First-principles data

Within DFT-PBE, KVTe2 [P-3m1] is found to have a volume of 30.0 Å³ per atom.
Within G0W0 with the Wannier-Mott model (from r2SCAN), ZnNH [Cc] (remark: with the binding by the Wannier-Mott model) is found to have a calculated optical gap by G0W0 and the Bethe-Salpeter equation of 2.41 eV.
Within r2SCAN with independent particles and HSE06's gap, at long wavelengths, orthorhombic Cs2 Hg3 Te4 [Pbcn] (gap: HSE06, wavelength: 589, thickness: 500) is found to have a long-wave refractive index by independent particles of 2.73 and a long-wave birefringence by independent particles of 0.213.
Within DFT-HSE06, monoclinic C1 I1 La1 [C2/m] is found to have a calculated band gap of 0.00 eV. In the lab, it shows a band gap of 0 eV (a metal, no gap).
Within DFT-HSE06, NaLi5(CO3)3 [P1] is found to have a calculated band gap of 6.84 eV.
monoclinic Cs2 Mo3 O10 [C2/c] was studied in DFT-HSE06, where its volume equals 20.1 Å³ per atom.
tetragonal Ba2 O5 Os1 [P4/mmm] was studied in DFT-r2SCAN, where its energy above competing phases equals 41 meV/atom.
Within DFT-r2SCAN, tetragonal Bi1 La1 Pt1 Sb1 [P4/nmm] is found to have a calculated band gap of 0.00 eV.